DFT results

Q: What does HSE06 on r2SCAN+rVV10 geometries give for a 4-layer stack of BN in Ab Bc Ca Ab stacking (sites lettered from the bottom, anions in capitals) (remark: not checked against measurements)?
A: The calculated band-gap energy is 5.42 eV.

Task: estimate the scalar-relativistic LDA result for a pair of neutral N and Fe atoms in vacuum (lowest electronic state found, head-on collision, by centre-of-mass energy) (remark: not checked against measurements).
Answer: distance of closest approach at 1000 eV 0.3553 angstrom and distance of closest approach at 3000 eV 0.2209 angstrom